Calculated properties

When the gas-phase reaction Ir(C5Me5)(CO)2 → Ir(CO)2 + C5Me5 is calculated with a collision-limit estimate on ωB97M-V//PBE0-D3(BJ) (remark: not checked against measurements; spin-orbit coupling is treated only roughly), the upper-bound log10 k(p→∞) at 200 °C, with k in s⁻¹ is -22.6, the upper-bound log10 k(p→∞) at 300 °C, with k in s⁻¹ is -15.3 and the upper-bound log10 k(p→∞) at 400 °C, with k in s⁻¹ is -10.2.
When the gas-phase reaction Mo(CO)5(PH3) → Mo(CO)4(PH3) + CO is calculated with a collision-limit estimate on CCSD(T)//PBE0-D3(BJ) (remark: not checked against measurements), the upper-bound log10 k(p→∞) at 200 °C, with k in s⁻¹ is 0.5, the upper-bound log10 k(p→∞) at 300 °C, with k in s⁻¹ is 3.5 and the upper-bound log10 k(p→∞) at 400 °C, with k in s⁻¹ is 5.7.
We ran a collision-limit estimate on r2SCAN-D4//PBE0-D3(BJ) on the gas-phase reaction W(CO)5(NCMe) → W(CO)4(NCMe) + CO (NCMe: acetonitrile) (remark: not checked against measurements) and found that its upper-bound log10 k(p→∞) at 200 °C, with k in s⁻¹ is -2.2, its upper-bound log10 k(p→∞) at 300 °C, with k in s⁻¹ is 1.4 and its upper-bound log10 k(p→∞) at 400 °C, with k in s⁻¹ is 3.9.
When the gas-phase reaction V(NCO)4 → V(NCO)3 + NCO is calculated with a collision-limit estimate on CCSD(T)//PBE0-D3(BJ) (remark: not checked against measurements; the program warned about an electronic state), the upper-bound log10 k(p→∞) at 200 °C, with k in s⁻¹ is -18.0, the upper-bound log10 k(p→∞) at 300 °C, with k in s⁻¹ is -11.7 and the upper-bound log10 k(p→∞) at 400 °C, with k in s⁻¹ is -7.2.
We ran a collision-limit estimate on CCSD(T)//PBE0-D3(BJ) on the gas-phase reaction SnCpMe3 → SnMe3 + Cp (remark: not checked against measurements) and found that its upper-bound log10 k(p→∞) at 400 °C, with k in s⁻¹ is 0.3.
We ran a collision-limit estimate on CCSD(T)//PBE0-D3(BJ) on the gas-phase reaction WOF4(NH3) → WOF4 + NH3 (remark: not checked against measurements) and found that its upper-bound log10 k(p→∞) at 200 °C, with k in s⁻¹ is 5.1, its upper-bound log10 k(p→∞) at 300 °C, with k in s⁻¹ is 7.2 and its upper-bound log10 k(p→∞) at 400 °C, with k in s⁻¹ is 8.6.
When the gas-phase reaction TiBr(OMe)3 → TiBr(OMe)2 + OMe is calculated with a collision-limit estimate on PBE0-D3(BJ) (remark: not checked against measurements), the upper-bound log10 k(p→∞) at 200 °C, with k in s⁻¹ is -21.6, the upper-bound log10 k(p→∞) at 300 °C, with k in s⁻¹ is -14.4 and the upper-bound log10 k(p→∞) at 400 °C, with k in s⁻¹ is -9.3.
We ran a collision-limit estimate on ωB97M(2)//PBE0-D3(BJ) on the gas-phase reaction [ZnH(OMe)]2 → 2 ZnH(OMe) (remark: not checked against measurements) and found that its upper-bound log10 k(p→∞) at 200 °C, with k in s⁻¹ is -0.5, its upper-bound log10 k(p→∞) at 300 °C, with k in s⁻¹ is 2.7 and its upper-bound log10 k(p→∞) at 400 °C, with k in s⁻¹ is 5.0.